Computed values

## α-cristobalite SiO2(101) slab bearing 4.9 single silanols (≡Si-OH) per square nanometer of surface, gain peak (mostly the antisymmetric deformation of CH3 bonded to C) in the infrared difference spectrum (after less before, reacting groups only, field normal to the surface, 20 cm-1 line width) of the step O-H* + Hf(OEt)4 → O-Hf(OEt)3* + EtOH, simulation cell of 1.6 nm²
r2SCAN+rVV10 results
remark: such values missed their lab check in r2SCAN+rVV10; the product may have lower forms
harmonic wavenumber: 1474 cm-1

## Si(110) slab with H atoms on the remaining surface sites, gain peak (mostly the antisymmetric deformation of CH3 bonded to Si) in the infrared difference spectrum (after less before, reacting groups only, field normal to the surface, 20 cm-1 line width) of the step Ga(CH3)3(g) → Ga(CH3)2* + CH3* (at two bonded surface atoms (bare Si and bare Si)), simulation cell of 1.3 nm²
r2SCAN+rVV10 results
remark: the product may have lower forms
harmonic wavenumber: 1432 cm-1